Calculated properties

SnGe6STe6 in Cm, neutral Te-on-Ge antisite (site 5 of 6), 42-atom cell, from the pure elements
functional: optPBE-vdW
remark: doubtful: it includes the strain energy of another functional's geometry
energy of formation: 1.50 eV

trigonal CrSe4Te2W2 in P3m1, Te_{W}⁰ defect (site 2 of 2), 36-atom supercell, referenced to the pure elements
functional: DFT (PBEsol)
remark: doubtful: it includes the strain energy of another functional's geometry
energy of formation: 5.67 eV